Calculated properties

compound, symmetry, system, theory, remark, result
KFeAgF6, #5, -, PET-OMat-S (machine-learned potential), without LO-TO splitting, highest phonon wavenumber at q = 0 (without LO–TO splitting) 504 cm⁻¹
PdSeI2(010), #2, 12.7 Å slab, MGGAC, doubtful: the gap is so narrow that the bands may be crossed or inverted, theoretical direct band gap 0.531 eV
Ni2In3, #164, "vanadium substituting for Ni, 1 in every 12 substituted", r²SCAN+rVV10, -, density of states N(E) averaged over approximately EF ± 0.4 eV 0.382 states/eV per atom; degree of spin polarisation around EF 7.33 %; maximum local spin moment 2.540 μ_B
Cu2Al, P-3m1, "(10-10) surface, 3.6 Å film", HSE06, -, density of states N(E) averaged over approximately EF ± 0.2 eV 0.363 states/eV per atom
MgAl2O4, #63, "Na substituting for Al, 25% Na substitution", PBEsol+SOC, -, net spin magnetization integrated over the cell 1.999 μ_B; maximum local spin moment 0.544 μ_B; maximum absolute local orbital moment 0.004 μ_B
MnCr2GeS6, #146, -, SCAN+rVV10, -, theoretical largest energy gap near the Fermi level 0.276 eV; theoretical E_LUMO − E_HOMO 0.116 eV
Cm3CdO4, #221, -, PBEsol, not the ground state, net spin moment 2.51 μB per atom
CsBi2F7, -, "(100)-oriented slab, roughly 7 angstroms thick, using the ordered phase's crystallographic axes", HSEsol, -, theoretical direct band gap 4.971 eV
Ti3MnPd4, #123, -, r2SCAN, -, density of states N(E) averaged over approximately EF ± 0.2 eV 0.580 states/eV per atom; Hill shear modulus 52.67 GPa; VRH-averaged elastic modulus E 143.6 GPa; second-order elastic constant C11 225.5 GPa; second-order elastic constant C12 163.1 GPa; second-order elastic constant C13 149.5 GPa
Ag2In5Sn, Cm, "(010) surface, 6.4 Å film", optPBE-vdW, doubtful, density of states N(E) averaged over approximately EF ± 0.2 eV 0.354 states/eV per atom
Ba3Ru4Ga4, #121, "neutral Ru-site vacancy, 33 atoms per supercell, pure elements as reference", r²SCAN+D3(BJ)-ATM, doubtful: it includes the strain energy of another functional's geometry, formation enthalpy 0.32 eV
La2CuAl3, #194, "neutral Cu-site vacancy, 36-site supercell", SG4, -, density of states N(E) averaged over approximately EF ± 0.4 eV 0.591 states/eV per atom
BaZnIn4(110), #63, 13.5 Å slab, r2SCAN, -, surface energy σ 0.54 J/m^2
USSe, #62, -, PBEsol, -, V/N 20.4 Å³ per atom
SrMo8C9, #9, dopant pair: middle, HSE06, -, density of states N(E) averaged over approximately EF ± 0.4 eV 0.350 states/eV per atom
CsRu2As2, I4/mmm, "(101) surface, 15.5 Å film", PBEsol, -, density of states N(E) averaged over approximately EF ± 0.2 eV 0.721 states/eV per atom
Mg2SeTe(110), #123, 14.3 Å slab, HSE06, -, theoretical VBM–CBM gap 1.77 eV
ZrAuAl2, Cmcm, "(100) surface, 10.2 Å film", r²SCAN+SOC, doubtful: it includes the strain energy of another functional's geometry, surface energy σ 1.72 J/m^2
Co2AgSn4, R-3m, -, PBEsol, -, lowest ω_opt(Γ) (< 0 if imaginary) 77.57 cm⁻¹
orthorhombic CsAgCl2(001), -, 5.5 Å slab, HSE06, -, valence band maximum below the vacuum level 6.44 eV
CsClF2, C2/m, -, TASK, -, electron effective mass m* 2.66 m₀
TaNbSe8(100), #89, 5.9 Å slab, r2SCAN, -, WF 4.32 eV
In2HfO5, Cmcm, -, MACE-MPA-0+D3(BJ) (machine-learned potential), -, bulk modulus B 147 GPa
GeSi4C2, #8, "neutral Ge interstitial, 42-site supercell", PBEsol, doubtful: the cell isn't fully relaxed, density of states N(E) averaged over approximately EF ± 0.4 eV 0.203 states/eV per atom